compound & space group & theory & elastic constant C44 [GPa] & Poisson's ratio (Hill average) & Vickers hardness (empirical estimate) [GPa] & longitudinal speed of sound in a polycrystal [km/s] & transverse speed of sound in a polycrystal [km/s] & elastic Debye temperature [K] \\
\hline
In$_{2}$NP & P-4m2, No. 115 & PBEsol & 43.89 & 0.328 & 5.344 & 4.930 & 2.493 & 306.4 \\